- Cu2F6Sr (space group P-31m, trigonal): r2SCAN theoretical density 4.341 g/cm3, mean distance to the closest neighbouring atom 2.061 angstrom, cell length a 5.341 angstrom, c-axis lattice parameter 5.089 angstrom, mean bond length between the Cu site and its 6 nearest neighbours 2.012 angstrom
- CoGaTi2 (space group F-43m, cubic): r2SCAN (remark: doubtful) theoretical density 6.592 g/cm3, mean distance to the closest neighbouring atom 2.638 angstrom, cell length a 6.092 angstrom, mean bond length between the Ti site and its 8 nearest neighbours 2.638 angstrom